Relaxed structures from a DFT study of interstitial Li at the P core of the 90° Shockley partial in GaP (F-43m)

They can include metastable forms and reference structures, such as a clean host or a free molecule. Learned potentials proposed many of the starting structures, and made any amorphous part.

The defect in the dipole's cell (Ga288LiP288, charge -1), relaxed in r2SCAN:
577
Lattice="18.8726 -18.9398 0.0166 21.1277 18.9398 -0.0294 0 0 15.4207" pbc="T T T"
Ga 21.845 -15.376 0.011
P 21.749 -13.013 0.009
Ga 17.306 -12.221 0.01
P 10.555 -9.861 0.016
P 17.274 -9.856 0.009
P 23.921 -9.837 0.006
Ga 19.506 -9.072 0.01
P 19.537 -6.711 0.013
P 26.159 -6.716 0.011
Ga 28.378 -5.961 0.029
Ga 8.263 -5.874 0.014
Ga 15.097 -5.902 0.004
Ga 21.764 -5.92 0.012
P 21.871 -3.56 0.017
P 28.438 -3.606 0.039
P 8.174 -3.514 0.012
P 15.22 -3.542 0.001
Ga 3.657 -2.752 0.01
Ga 17.49 -2.759 0.008
Ga 24.096 -2.765 0.011
P 17.818 -0.41 0.009
P 24.359 -0.41 0.018
Ga 1.061 0.399 0.012
Ga 7.591 0.394 0.049
Ga 20.046 0.401 -0.001
P 27.061 2.705 0.002
P 34.089 2.711 0.007
P 20.33 2.757 0.006
P 13.81 2.887 -0.003
Ga 16.002 3.605 0.005
Ga 22.571 3.559 0.006
Ga 36.311 3.566 -0.016
P 16.073 5.947 0.008
P 22.68 5.921 0.003
P 29.422 5.866 0.025
Ga 18.277 6.721 0.001
Ga 24.917 6.708 0.009
Ga 31.675 6.683 -0.006
P 11.668 9.057 -0.011
P 18.296 9.074 -0.001
P 24.953 9.074 -0.001
Ga 13.878 9.817 0.021
Ga 20.504 9.868 -0.007
Ga 27.189 9.867 0.006
P 20.465 12.228 -0.016
P 27.164 12.236 -0.01
Ga 16.052 12.946 -0.011
Ga 22.679 13.021 -0.016
Ga 18.133 16.147 -0.021
P 3.306 -0.398 0.067
Ga 29.414 3.482 0.105
P 13.855 12.161 0.053
Ga 30.656 -2.894 0.183
Ga 13.382 0.588 0.238
P 31.238 -0.598 0.683
Ga 11.158 0.587 1.297
P 33.305 -0.599 1.621
P 11.768 -3.428 1.791
P 10.55 2.833 1.829
P 16.331 -16.17 1.932
Ga 18.545 -15.368 1.938
P 18.43 -13.01 1.936
P 25.041 -12.979 1.917
Ga 13.912 -12.254 1.936
Ga 20.648 -12.222 1.936
P 13.906 -9.867 1.932
P 20.613 -9.863 1.935
P 27.218 -9.859 1.921
Ga 16.152 -9.07 1.939
Ga 22.827 -9.067 1.937
Ga 29.441 -9.139 1.933
Ga 9.438 -9.026 1.948
P 29.434 -6.809 1.941
P 16.19 -6.698 1.945
P 22.854 -6.711 1.938
P 9.448 -6.63 1.936
Ga 18.437 -5.917 1.943
Ga 25.073 -5.934 1.935
Ga 11.708 -5.814 1.874
P 25.156 -3.575 1.935
P 4.826 -3.526 1.945
Ga 33.747 -2.917 1.914
Ga 20.801 -2.754 1.944
Ga 27.372 -2.816 1.947
Ga 14.119 -2.698 1.909
P 27.631 -0.452 1.882
Ga 23.308 0.409 1.934
Ga 37.797 0.413 1.903
P 4.071 2.765 1.921
P 17.039 2.755 1.933
P 23.674 2.76 1.935
Ga 32.837 3.434 1.921
Ga 6.241 3.613 1.891
Ga 19.252 3.554 1.937
Ga 12.713 3.672 1.902
P 32.789 5.839 1.914
P 19.358 5.916 1.93
P 26.045 5.903 1.933
P 12.762 5.999 1.927
Ga 8.368 6.744 1.878
Ga 14.979 6.715 1.934
Ga 21.577 6.716 1.931
P 14.986 9.056 1.943
P 21.612 9.079 1.924
P 28.331 9.068 1.933
Ga 17.189 9.842 1.929
Ga 23.837 9.876 1.925
P 17.154 12.193 1.923
P 23.812 12.241 1.916
Ga 19.35 12.999 1.916
Ga 26.04 13.049 1.92
P 19.246 15.356 1.902
Ga 21.435 16.167 1.902
P 21.138 18.529 1.911
Ga 31.63 -6.055 2.023
P 18.555 -3.553 1.951
Ga 7.058 -2.681 1.978
P 14.627 -0.384 1.983
P 21.071 -0.396 1.953
Ga 4.453 0.409 1.979
Ga 16.823 0.393 1.962
Ga 25.955 3.531 1.956
Ga 28.303 6.677 1.962
P 31.586 -3.719 2.136
P 6.738 -0.326 2.101
P 30.486 2.639 2.054
Ga 29.815 0.338 2.309
P 11.31 -0.348 3.524
P 36.614 -0.413 3.746
Ga 34.313 0.38 3.67
P 12.81 -6.633 3.835
Ga 10.753 -2.641 3.771
Ga 1.089 0.406 3.846
Ga 26.588 0.367 3.788
P 34.055 2.733 3.82
P 13.739 2.765 3.819
P 7.28 2.89 3.841
Ga 36.301 3.551 3.818
Ga 9.477 3.66 3.774
P 9.466 5.998 3.8
Ga 31.674 6.678 3.85
P 24.973 9.094 3.85
P 20.461 12.213 3.843
P 27.218 12.295 3.842
Ga 22.672 13.011 3.842
P 22.56 15.369 3.831
Ga 18.128 16.169 3.813
P 19.653 -16.174 3.864
Ga 21.857 -15.376 3.869
P 15.068 -13.024 3.858
P 21.746 -13.019 3.864
Ga 17.303 -12.229 3.861
Ga 23.95 -12.226 3.859
P 10.556 -9.864 3.869
P 17.277 -9.864 3.862
P 23.908 -9.875 3.862
Ga 19.508 -9.076 3.863
Ga 26.117 -9.11 3.854
Ga 12.791 -9.025 3.853
P 26.116 -6.771 3.863
P 19.545 -6.714 3.865
Ga 28.337 -6.088 3.866
Ga 15.077 -5.874 3.871
Ga 21.771 -5.917 3.864
Ga 8.336 -5.768 3.87
P 28.321 -3.769 3.858
P 21.885 -3.557 3.865
P 34.845 -3.622 3.855
P 15.17 -3.505 3.882
P 8.357 -3.356 3.874
Ga 3.638 -2.763 3.863
Ga 24.111 -2.767 3.861
Ga 17.46 -2.742 3.878
P 3.312 -0.404 3.866
P 17.794 -0.393 3.936
P 24.369 -0.408 3.855
Ga 13.52 0.387 3.893
Ga 20.037 0.405 3.903
P 27.068 2.708 3.886
P 20.336 2.761 3.866
Ga 15.949 3.539 3.855
Ga 22.577 3.565 3.863
P 16.046 5.898 3.858
P 22.688 5.93 3.858
P 29.422 5.857 3.907
Ga 11.672 6.745 3.854
Ga 18.256 6.691 3.858
Ga 24.929 6.72 3.858
P 18.286 9.049 3.853
P 11.666 9.078 3.861
Ga 13.887 9.8 3.878
Ga 20.495 9.853 3.852
Ga 27.214 9.908 3.852
P 13.873 12.133 3.906
Ga 16.051 12.961 3.853
Ga 29.398 3.463 3.969
Ga 30.443 -2.928 4.064
Ga 7.729 0.584 4.101
P 29.865 -0.618 4.593
Ga 9.945 0.58 5.168
P 27.815 -0.602 5.546
P 33.451 -0.466 5.633
Ga 37.731 0.398 5.695
P 10.519 2.825 5.685
Ga 8.372 6.737 5.743
P 19.239 15.37 5.747
P 21.124 18.541 5.73
P 16.302 -16.179 5.778
Ga 18.527 -15.381 5.788
P 18.42 -13.019 5.791
P 25.039 -12.978 5.8
Ga 13.947 -12.215 5.786
Ga 20.64 -12.23 5.793
P 20.606 -9.869 5.793
P 27.22 -9.859 5.782
P 13.925 -9.841 5.777
Ga 16.168 -9.06 5.788
Ga 22.821 -9.075 5.788
Ga 29.436 -9.116 5.807
Ga 9.438 -9.026 5.796
P 29.43 -6.78 5.814
P 16.206 -6.695 5.785
P 22.846 -6.719 5.793
P 9.447 -6.632 5.796
Ga 31.64 -6.051 5.843
Ga 25.065 -5.957 5.793
Ga 18.452 -5.914 5.792
Ga 11.705 -5.816 5.781
P 4.803 -3.553 5.784
P 18.578 -3.554 5.792
P 25.134 -3.604 5.796
P 11.755 -3.426 5.781
Ga 27.349 -2.912 5.776
Ga 20.825 -2.754 5.797
Ga 33.735 -2.832 5.763
Ga 7.02 -2.696 5.784
Ga 14.076 -2.677 5.831
P 21.138 -0.4 5.806
Ga 4.299 0.401 5.824
Ga 23.37 0.413 5.798
P 4.066 2.769 5.785
P 17.017 2.755 5.793
P 23.674 2.768 5.792
Ga 19.244 3.547 5.79
Ga 25.94 3.549 5.784
Ga 32.92 3.538 5.786
Ga 6.244 3.614 5.79
Ga 12.721 3.578 5.755
P 12.75 5.933 5.769
P 19.353 5.911 5.788
P 26.04 5.918 5.788
P 32.842 5.909 5.771
Ga 14.964 6.685 5.786
Ga 21.575 6.709 5.785
Ga 28.291 6.708 5.805
P 14.984 9.028 5.796
P 21.61 9.071 5.78
P 28.326 9.089 5.785
Ga 17.186 9.828 5.779
Ga 23.835 9.862 5.778
P 17.158 12.18 5.77
P 23.804 12.226 5.769
Ga 19.348 13.007 5.765
Ga 26.029 13.029 5.766
Ga 21.432 16.177 5.754
P 31.61 -3.713 5.903
P 6.484 -0.382 5.859
Ga 16.661 0.403 5.854
P 30.686 2.697 5.89
P 14.37 -0.324 5.954
Ga 31.306 0.39 6.137
P 9.794 -0.372 7.375
Ga 34.526 0.349 7.55
Ga 10.4 -2.664 7.62
Ga 26.842 0.379 7.645
Ga 9.492 3.631 7.629
P 19.639 -16.176 7.719
Ga 21.844 -15.376 7.723
P 15.072 -13.015 7.716
P 21.749 -13.013 7.721
Ga 17.304 -12.222 7.721
Ga 23.945 -12.186 7.715
P 10.559 -9.853 7.725
P 17.277 -9.855 7.72
P 23.921 -9.836 7.717
Ga 19.509 -9.069 7.722
Ga 26.138 -9.065 7.709
Ga 12.802 -9.048 7.709
P 12.84 -6.67 7.689
P 19.547 -6.705 7.724
P 26.161 -6.712 7.722
Ga 28.38 -5.956 7.74
Ga 8.263 -5.873 7.725
Ga 15.1 -5.899 7.715
Ga 21.777 -5.912 7.725
P 28.44 -3.593 7.737
P 34.84 -3.645 7.679
P 8.174 -3.514 7.724
P 15.225 -3.539 7.713
P 21.9 -3.548 7.726
Ga 3.656 -2.752 7.721
Ga 17.495 -2.756 7.722
Ga 24.136 -2.756 7.727
P 17.827 -0.406 7.724
P 24.534 -0.406 7.658
P 36.743 -0.423 7.652
Ga 1.054 0.399 7.723
Ga 20.06 0.401 7.718
P 27.113 2.732 7.678
P 34.079 2.705 7.692
P 7.332 2.778 7.697
P 20.334 2.759 7.72
P 13.809 2.888 7.709
Ga 16 3.608 7.719
Ga 22.576 3.56 7.719
Ga 36.301 3.557 7.69
P 16.071 5.949 7.72
P 22.682 5.921 7.716
P 29.429 5.88 7.72
P 9.46 5.972 7.666
Ga 11.67 6.717 7.695
Ga 18.275 6.724 7.714
Ga 24.923 6.701 7.718
Ga 31.679 6.693 7.7
P 11.665 9.055 7.708
P 18.295 9.076 7.713
P 24.956 9.069 7.711
Ga 13.883 9.793 7.721
Ga 20.503 9.871 7.706
Ga 27.189 9.87 7.714
P 13.866 12.127 7.741
P 20.465 12.23 7.697
P 27.164 12.238 7.701
Ga 16.051 12.947 7.69
Ga 22.678 13.023 7.695
P 22.569 15.382 7.684
Ga 18.127 16.15 7.676
P 3.301 -0.398 7.777
Ga 7.593 0.394 7.762
Ga 29.418 3.493 7.757
Ga 30.67 -2.906 7.887
Ga 13.378 0.591 7.952
P 31.262 -0.604 8.308
Ga 11.157 0.588 9.011
P 33.311 -0.603 9.316
P 11.769 -3.426 9.501
P 10.549 2.834 9.541
P 16.319 -16.175 9.638
Ga 18.536 -15.371 9.648
P 18.427 -13.012 9.646
P 25.04 -12.977 9.628
Ga 13.914 -12.253 9.645
Ga 20.646 -12.221 9.647
P 13.911 -9.865 9.642
P 20.616 -9.86 9.647
P 27.215 -9.854 9.633
Ga 16.156 -9.068 9.649
Ga 22.831 -9.061 9.649
Ga 29.432 -9.125 9.649
P 9.45 -6.629 9.648
Ga 11.709 -5.812 9.585
Ga 33.744 -2.922 9.614
Ga 14.12 -2.697 9.619
P 21.145 -0.395 9.638
P 27.713 -0.437 9.64
Ga 23.42 0.395 9.608
Ga 37.756 0.403 9.602
P 4.071 2.766 9.633
P 17.039 2.759 9.645
P 23.699 2.754 9.638
Ga 32.832 3.431 9.614
Ga 25.978 3.514 9.625
Ga 6.239 3.615 9.603
Ga 19.253 3.557 9.647
Ga 12.712 3.673 9.614
P 32.796 5.84 9.616
P 19.358 5.918 9.642
P 26.057 5.892 9.641
P 12.761 6 9.64
Ga 8.366 6.747 9.59
Ga 14.978 6.717 9.648
Ga 21.577 6.717 9.642
P 21.612 9.081 9.635
P 28.333 9.074 9.64
Ga 17.184 9.849 9.64
Ga 23.837 9.875 9.634
P 17.147 12.201 9.633
P 23.81 12.241 9.627
Ga 19.343 13.005 9.624
Ga 26.039 13.048 9.631
P 19.234 15.362 9.608
Ga 21.425 16.169 9.609
P 21.112 18.53 9.61
Ga 9.441 -9.024 9.657
P 29.426 -6.792 9.661
P 16.196 -6.695 9.655
P 22.865 -6.704 9.65
Ga 31.643 -6.099 9.701
Ga 18.445 -5.913 9.653
Ga 25.085 -5.92 9.651
P 25.189 -3.56 9.654
P 4.824 -3.527 9.657
P 18.572 -3.548 9.659
Ga 27.414 -2.796 9.674
Ga 7.056 -2.681 9.69
Ga 20.823 -2.749 9.652
P 14.628 -0.382 9.693
Ga 4.448 0.409 9.69
Ga 16.824 0.395 9.671
P 30.49 2.671 9.701
Ga 28.309 6.684 9.654
P 14.984 9.058 9.657
P 31.616 -3.794 9.793
P 6.734 -0.326 9.812
Ga 29.904 0.36 9.951
P 11.311 -0.348 11.235
Ga 34.263 0.34 11.4
P 12.813 -6.631 11.545
Ga 10.753 -2.641 11.481
P 36.606 -0.412 11.467
Ga 1.072 0.404 11.549
P 34.035 2.709 11.52
P 13.74 2.765 11.529
Ga 36.284 3.534 11.528
Ga 9.476 3.662 11.485
P 9.466 6.001 11.51
P 22.552 15.372 11.539
Ga 18.121 16.177 11.526
P 19.648 -16.173 11.573
Ga 21.854 -15.373 11.579
P 15.063 -13.035 11.568
P 21.749 -13.015 11.574
Ga 17.298 -12.234 11.572
Ga 23.953 -12.216 11.57
P 10.562 -9.862 11.58
P 17.276 -9.868 11.572
P 23.919 -9.861 11.573
Ga 19.508 -9.077 11.574
Ga 26.128 -9.081 11.566
Ga 12.795 -9.023 11.562
P 19.549 -6.714 11.575
P 26.141 -6.737 11.579
Ga 28.355 -5.994 11.587
Ga 15.08 -5.873 11.579
Ga 21.776 -5.914 11.576
Ga 8.336 -5.769 11.581
P 28.391 -3.662 11.603
P 21.899 -3.555 11.576
P 34.836 -3.611 11.57
P 15.175 -3.503 11.589
P 8.356 -3.357 11.585
Ga 3.632 -2.762 11.573
Ga 24.131 -2.764 11.584
Ga 17.466 -2.741 11.581
P 3.3 -0.403 11.572
P 17.813 -0.392 11.631
P 24.411 -0.41 11.567
Ga 26.671 0.299 11.63
Ga 13.521 0.387 11.602
Ga 20.065 0.401 11.584
P 27.082 2.711 11.598
P 20.345 2.759 11.569
P 7.28 2.891 11.551
Ga 15.948 3.544 11.566
Ga 29.437 3.518 11.614
Ga 22.587 3.556 11.565
P 16.044 5.904 11.572
P 22.693 5.924 11.563
P 29.431 5.888 11.61
Ga 18.255 6.695 11.568
Ga 24.933 6.715 11.561
Ga 31.691 6.682 11.554
Ga 11.67 6.751 11.564
P 11.664 9.085 11.57
P 18.283 9.053 11.563
P 24.975 9.09 11.557
Ga 13.886 9.809 11.594
Ga 20.492 9.857 11.562
Ga 27.215 9.904 11.563
P 13.867 12.14 11.621
P 20.455 12.217 11.553
P 27.218 12.292 11.553
Ga 16.042 12.974 11.564
Ga 22.667 13.013 11.551
Ga 30.567 -2.866 11.697
P 30.95 -0.611 11.715
Ga 7.728 0.585 11.811
Ga 9.945 0.581 12.877
Ga 37.732 0.392 13.407
P 10.519 2.826 13.394
P 21.127 18.541 13.445
P 16.297 -16.183 13.49
Ga 18.522 -15.383 13.498
P 18.419 -13.02 13.502
P 25.041 -12.975 13.509
Ga 13.944 -12.223 13.496
Ga 20.64 -12.23 13.502
P 20.608 -9.868 13.503
P 27.224 -9.851 13.491
P 13.922 -9.847 13.487
Ga 16.165 -9.064 13.497
Ga 22.823 -9.07 13.498
Ga 29.437 -9.098 13.512
Ga 9.439 -9.03 13.507
P 29.434 -6.761 13.521
P 16.203 -6.699 13.494
P 22.85 -6.716 13.505
P 9.447 -6.634 13.506
Ga 18.448 -5.917 13.5
Ga 25.067 -5.939 13.506
Ga 11.705 -5.817 13.491
P 4.801 -3.553 13.492
P 18.572 -3.557 13.498
P 25.154 -3.591 13.52
P 11.756 -3.427 13.49
Ga 20.819 -2.758 13.5
Ga 27.365 -2.824 13.524
Ga 33.748 -2.814 13.498
Ga 7.019 -2.696 13.493
Ga 14.078 -2.677 13.538
P 27.775 -0.548 13.523
P 21.123 -0.404 13.504
P 33.548 -0.449 13.463
Ga 4.295 0.401 13.529
Ga 23.352 0.403 13.492
Li 28.461 1.664 13.492
P 4.065 2.77 13.493
P 17.019 2.754 13.498
P 23.672 2.761 13.501
Ga 19.247 3.544 13.493
Ga 32.953 3.518 13.497
Ga 6.243 3.617 13.499
Ga 12.721 3.579 13.463
Ga 25.93 3.562 13.504
P 12.751 5.934 13.477
P 19.355 5.909 13.494
P 26.038 5.925 13.499
P 32.837 5.893 13.486
Ga 8.373 6.744 13.452
Ga 14.962 6.694 13.501
Ga 21.576 6.706 13.49
Ga 28.292 6.701 13.522
P 14.979 9.041 13.516
P 21.61 9.07 13.487
P 28.328 9.083 13.498
Ga 17.183 9.833 13.49
Ga 23.835 9.862 13.485
P 17.152 12.185 13.481
P 23.803 12.226 13.476
Ga 19.343 13.01 13.477
Ga 26.028 13.028 13.475
P 19.233 15.371 13.459
Ga 21.427 16.177 13.465
Ga 31.641 -6.018 13.562
P 31.614 -3.685 13.618
P 6.482 -0.381 13.566
Ga 16.67 0.402 13.551
P 30.686 2.689 13.61
P 14.376 -0.325 13.658
Ga 31.297 0.316 13.789
P 9.793 -0.372 15.084
Ga 10.4 -2.665 15.328
Ga 26.61 0.306 15.336
Ga 34.599 0.375 15.329
Ga 9.493 3.632 15.338
P 19.641 -16.176 15.428
P 15.073 -13.012 15.429
Ga 23.945 -12.186 15.425
Ga 12.799 -9.053 15.418
Ga 26.138 -9.066 15.419
P 12.837 -6.674 15.399
P 34.845 -3.65 15.406
P 36.792 -0.423 15.395
P 7.332 2.779 15.405
P 9.462 5.973 15.374
Ga 11.673 6.719 15.401
P 22.57 15.381 15.393
